Simulation summary

formula  symmetry  case  functional  remark  result
ZrTa2NbN4  P-6m2  (11-20) surface, 4.5 Å film  SevenNet-l3i5 (machine-learned potential)  -  surface energy 1.87 J/m²
Nb4VGe3  I4/mcm  (101) surface, 11.2 Å film  hybrid DFT (HSE06)  -  calculated band gap 0.00 eV
ZnSb$_2$Te  R3m, rhombohedral  I replacing Te, 1 in 7  DFT (LDA)  doubtful: it includes the strain energy of another functional's geometry  substitution energy -0.04 eV
titanium arsenide Ti$_2$As  P31m, trigonal  neutral As vacancy (site 2 of 2), 54-atom cell, As-rich  rev-vdW-DF2  doubtful: it includes the strain energy of another functional's geometry  defect formation energy 3.16 eV
Al16P10SiAs5  P1  middle pair  r²SCAN+D3(BJ)+SOC  doubtful: it includes the strain energy of another functional's geometry  interaction energy of the pair (negative for attraction) -0.140 eV
intermetallic Mg$_2$Y$_3$Au$_3$Zn(010) slab  Amm2, orthorhombic  6.5 Å film  r²SCAN+SOC  doubtful: it includes the strain energy of another functional's geometry  surface energy 1.35 J/m²
intermetallic Nb$_{14}$VPt  P4/mmm, tetragonal  Mo replacing Nb (site 1 of 5), 1 in 28  MS-PBEl  -  density of states within about 0.4 eV of the Fermi level 1.058 states/eV per atom
ordered Mg$_{0.5}$Cd$_{0.25}$Zn$_{0.25}$Se(100) slab  I$\bar{4}$2m, tetragonal  11.8 Å film  WC  doubtful: it includes the strain energy of another functional's geometry  surface energy 1.12 J/m²
scandium vanadium indium nitride Sc$_2$VInN  P4/mmm, tetragonal  -  DFT-PBEsol  -  density of states within about 0.4 eV of the Fermi level 0.624 states/eV per atom; spin polarisation near the Fermi level -17.01 %; largest spin moment on one atom 0.702 μB
anticotunnite Li$_2$O(001) slab  -  8.7 Å film  WC  doubtful: it includes the strain energy of another functional's geometry  surface energy 0.66 J/m²
ordered PbS$_{0.4}$Se$_{0.2}$Te$_{0.4}$(010) slab  Imm2, orthorhombic  9.3 Å film  hybrid DFT (HSE06)  -  electron affinity 3.48 eV
SrAg2Zn  R-3m  (11-20) surface, 9.1 Å film  hybrid DFT (HSE06)  -  density of states within about 0.2 eV of the Fermi level 0.329 states/eV per atom
Ca$_4$Fe$_4$P$_4$C$_3$N  I4mm, tetragonal  -  DFT (r2SCAN)  -  energy of formation -0.49 eV per atom
Ta2WS5Se  Cm  P substituting for S (site 3 of 3), 1 in 20  SevenNet-l3i5 (machine-learned potential)  doubtful: it includes the strain energy of another functional's geometry  substitution energy 1.14 eV
IOF$_3$  P2$_1$2$_1$2$_1$, orthorhombic  Sn replacing I, 12.5% Sn  r²SCAN+rVV10  -  calculated widest gap near the Fermi level 2.583 eV; calculated gap between filled and empty levels 1.048 eV
intermetallic LaNi$_2$Pt$_2$Ga$_6$  Amm2, orthorhombic  -  DFT (r2SCAN)  -  density 9.984 g/cm³; mean distance to the nearest neighbour 2.541 Å; lattice constant a 3.977 Å; lattice constant b 7.165 Å; lattice constant c 12.43 Å; mean distance from Pt to its 8 nearest neighbours 2.644 Å